## Bi2MnSe4 (manganese bismuth selenide) (space group #12)
r²SCAN+rVV10 results
CBM spin splitting: 0.00 eV